Calculated properties

compound	space group	method	result
Rh$_8$V	I4/mmm	r²SCAN	mean Bader basin volume (V) 8.8 Å³; mean Bader basin volume (Rh) 14.2 Å³
Gd4CoCd	F-43m	r²SCAN	mean Bader basin volume (Gd) 24.7 Å³; mean Bader basin volume (Co) 27.2 Å³; mean Bader basin volume (Cd) 31.6 Å³
GaPd$_3$Sc	Cmcm	r²SCAN	mean Bader basin volume (Sc) 9.8 Å³; mean Bader basin volume (Pd) 18.4 Å³; mean Bader basin volume (Ga) 13.6 Å³
SnBi	Fmmm	r2SCAN+rVV10	mean Bader basin volume (Sn) 28.5 Å³; mean Bader basin volume (Bi) 32.0 Å³
Ce$_7$Li$_8$Ge$_{10}$	Cmmm	r²SCAN	mean Bader basin volume (Li) 3.5 Å³; mean Bader basin volume (Ce) 23.3 Å³; mean Bader basin volume (Ge) 32.7 Å³
RbNa2ScBr6	R3	r2SCAN+rVV10	mean Bader basin volume (Rb) 28.8 Å³; mean Bader basin volume (Na) 9.7 Å³; mean Bader basin volume (Sc) 10.5 Å³; mean Bader basin volume (Br) 41.9 Å³
CePbTl$_2$I$_8$	P2/m	r2SCAN+rVV10	mean Bader basin volume (Tl) 32.9 Å³; mean Bader basin volume (Pb) 27.1 Å³; mean Bader basin volume (Ce) 20.6 Å³; mean Bader basin volume (I) 52.4 Å³
Rh$_{12}$BaP$_6$	R$\bar{3}$m	r²SCAN	mean Bader basin volume (Ba) 26.1 Å³; mean Bader basin volume (Rh) 15.9 Å³; mean Bader basin volume (P) 12.8 Å³
CuRhY$_2$	Fm$\bar{3}$m	r²SCAN	mean Bader basin volume (Y) 15.5 Å³; mean Bader basin volume (Rh) 28.6 Å³; mean Bader basin volume (Cu) 21.7 Å³
Ag2BiTe3	Cmcm	r2SCAN+rVV10	mean Bader basin volume (Ag) 20.8 Å³; mean Bader basin volume (Bi) 25.6 Å³; mean Bader basin volume (Te) 32.7 Å³
AuV$_8$Ta$_3$	P3m1	r²SCAN	mean Bader basin volume (Ta) 17.6 Å³; mean Bader basin volume (V) 12.8 Å³; mean Bader basin volume (Au) 22.7 Å³
Nb$_3$CoS$_6$	P6$_3$22	r²SCAN	mean Bader basin volume (Co) 10.3 Å³; mean Bader basin volume (Nb) 13.0 Å³; mean Bader basin volume (S) 20.9 Å³